DD-PBE0 on HSE06 geometries gives boron incorporated on the silicon sublattice adjacent to boron incorporated on the silicon sublattice (BSi–BSi) in 4H-carborundum (4H polytype, charge -1, spin 1/2, on the hexagonal site of Si and the hexagonal site of Si, about C1 symmetry, nucleus: C with 1 B at 1.66 Å and 3 Si at 1.89 to 1.92 Å, 3.17 Å from the atom with the most spin) an isotropic ¹³C hyperfine coupling constant of 8.43 MHz, an anisotropic ¹³C HFC A_aniso (A∥ = A_iso + 2A_aniso) of 3.13 MHz and a Voronoi spin population of the atom of 0.027 electrons.